Calculated properties

Arsenic substituting for oxygen in ordered Hf0.5Zr0.5O2 (P21, No. 4) (ordered alloy, substitution at a 2a site surrounded by 2 zirconium, 1 hafnium and 1 oxygen atoms on average 2.21 Å away, grown to best favour this substitution, with arsenic and oxygen chemical potentials of 0 and -4.18 eV referenced to the pure elements) was studied in r²SCAN with HSE06 band edges (remark: not checked against measurements), where its formation energy in the +3 charge state with the Fermi level at the valence band maximum equals -3.13 eV, its formation energy in the +2 charge state with the Fermi level at the valence band maximum equals -0.47 eV, its formation energy in the +1 charge state with the Fermi level at the valence band maximum equals 2.00 eV, its formation energy in the 0 charge state with the Fermi level at the valence band maximum equals 5.12 eV, its formation energy in the -1 charge state with the Fermi level at the valence band maximum equals 8.41 eV and its formation energy with the Fermi level at midgap equals 4.85 eV.
bixbyite-type Y2O3(111) prehydroxylated with 3.1 OH/nm² in bridge sites, after uptake of 1.0 HF/nm² (surface unit cell of 1.94 nm²) was studied in r²SCAN+rVV10, where its mean QTAIM (Bader) atomic charge in the starting surface, surface Y subsequently bonded to 1 added F equals 2.21 e, its mean net atomic charge (Bader) after modification, surface Y with 1 added F neighbors equals 2.25 e, its initial mean bond distance to back-bonded O neighbours, intact bonds, for surface Y that takes up 1 added F equals 2.315 Å and its mean bond distance from surface Y carrying 1 added F to its back-bonded O neighbours, intact bonds, after modification equals 2.355 Å.
rutile TiO2 ((100) film clamped to the lattice of SnO2, space group Pnn2, the ideal rutile cell's axes) was studied in PBEsol on r²SCAN+rVV10 geometries (remark: not checked against measurements), where its mean Born effective charge Z*aa of Ti equals 5.61 e, its site-averaged b-axis Born effective charge of titanium equals 6.41 e, its average Born effective charge of Ti along the c axis equals 5.74 e, its mean Born effective charge Z*aa of O equals -2.81 e, its site-averaged b-axis Born effective charge of oxygen equals -3.20 e and its average Born effective charge of O along the c axis equals -2.87 e.
Re on Si's site in alpha-quartz SiO2 (P3221) (with the pure elements as reservoirs) was studied in r²SCAN with HSE06 band edges (remark: not checked against measurements), where its formation energy with the Fermi level at midgap equals 7.76 eV and its most stable charge state with the Fermi level at midgap equals 0.00 e.
Within rev-vdW-DF2//r²SCAN+rVV10, the etch step *GaF + HF(g) → *GaF-F + H (on 1 N) (HF splitting its H-F bond; once the site has reacted with 1 HF) on clean GaN(10-10) surface (0.99 nm² supercell) (remark: not checked against measurements; other bonds change too) is found to have an energy change on forming the product from the separated reactants of -2.06 eV.
Within harmonic transition-state theory on optB88-vdW//rev-vdW-DF2, hydrogen transfer from adsorbed NH2N to the N-terminated ε-TaN(10-11) surface to form adsorbed NHN (remark: the same calculation in rev-vdW-DF2 missed its lab check on barriers) is found to have a log10 k_fwd (s⁻¹) at 200 °C of 3.8, a log10 k_fwd (s⁻¹) at 300 °C of 5.3, a log10 k_fwd (s⁻¹) at 400 °C of 6.4 and a log₁₀(k_−1/s⁻¹), reverse step, per site with θ = 1 for each reacting adsorbate, T = 300 °C of -5.7.
The reaction 2 Sb (top layer) → Sb2(g) + a dimer vacancy (desorption of a group V dimer) at the two atoms of one dimer (bare Sb and bare Sb) on clean Ge(001)-2x1 (surface cell area 2.56 nm²) was studied in r²SCAN+rVV10, where its ΔE_ZPE of the reaction, with the products at infinite separation equals -0.08 eV.
Within ωB97M-V/C-PCM//B3LYP-D4, acid hydrolysis of the Si–N bond in the SiCN cluster model Si(NH2)3-N(CH3)2 by aqueous H3O⁺ (associative pathway, 3 additional explicit waters, etchant concentration 1 mol/L) (remark: this method missed its lab check; probably overstates the barrier, as another protonated group would leave first; ωB97M-V's Si-N barriers are far below those from measured etch rates) is found to have a Gibbs free energy barrier at 25 °C (largest rise from the reactants or any preceding minimum) of 42.5 kJ mol⁻¹ and a common logarithm of the transition-state theory (TST) rate per bond per second in 1 molar etchant at 25 °C of 5.3.
Within DFT-PBEsol, silver interstitial migration in ferroelectric orthorhombic HfO2 (path: the lowest for long-range travel along one line, charge 0) (remark: a rival form or path lies close; the supercell may bias an open shell's anisotropy; not checked against measurements) is found to have a lowest eigenvalue of the saddle-point elastic dipole tensor relative to the orientation-averaged ground state (positive for lattice expansion) of -4.0 eV, an intermediate principal component of the activation elastic dipole, saddle point minus orientation-averaged ground state (positive if it expands the crystal) of 6.7 eV and a largest eigenvalue of ΔPij = Pij(saddle) − ⟨Pij(ground state)⟩ averaged over orientations (positive for lattice expansion) of 8.2 eV.
Within RPBE//rev-vdW-DF2, dissociation of adsorbed SiF2CH3 into SiFCH3* and F* on Si-terminated TaSi2(10-12) (remark: the saddle has no imaginary mode on a rigid slab; the top lies below the separated reactants or products) is found to have an activation barrier relative to the adsorbed reactant of 0.23 eV.
an O vacancy in amorphous In-Ga oxide (In:Ga = 2:1) (mean over 5 sites with 1 In + 2 Ga around the O site) was studied in DFT-HSE06 (remark: a learned potential made the glass; not checked against measurements; the RPA puts such levels lower in energy; leaves out sites that trap nothing; some of its traps are shallow in r2SCAN, and may ionise in a larger cell), where its CTL (+2/0) depth from the CBM, including any downhill hop at each charge equals -0.75 eV.
the gas-phase reaction ZrCl(OMe)3 → ZrCl(OMe)2 + OMe was studied in CCSD(T)//PBE0-D3(BJ) (remark: not checked against measurements), where its bond dissociation enthalpy (BDE) at 298 K equals 478.8 kJ mol⁻¹.
the gas-phase reaction CoCp(CO)(SMe2) → CoCp(CO) + Me2S was studied in CCSD(T)//PBE0-D3(BJ) (remark: a ground state's spin is unsure; a large T1 diagnostic), where its bond dissociation enthalpy (BDE) at 298 K equals 119.9 kJ mol⁻¹.
the gas-phase ion-pair formation e⁻ + SnOCl → SnO⁺ + Cl⁻ + e⁻ was studied in PBE0-D3(BJ)//ωB97X-D3(BJ) (remark: not checked against measurements), where its thermochemical threshold Eth(0 K) equals 8.00 eV.
Within HSE06 (relaxed in HSE06), F on O's site in amorphous In-Ga oxide (In:Ga = 3:1) (at an O site originally bonded to Ga at 1.85 Å, In at 2.17 Å, In at 2.31 Å, In at 2.32 Å, Fermi level at the conduction band minimum, against ½F2 and ½O2) (remark: a learned potential made the glass; not checked against measurements; one site in one model; includes a lasting rearrangement of the glass) is found to have a formation energy at charge -1 of 2.47 eV.
Within r²SCAN+rVV10, the reaction Ni* + N2H4(g) → Ni(N2H4)* at a top Ni atom (originally bonded to 5 Cl) on (10-14) surface of NiCl2 (surface unit cell of 1.44 nm²) (remark: not checked against measurements) is found to have a reaction energy of the ligand uptake step of -1.43 eV.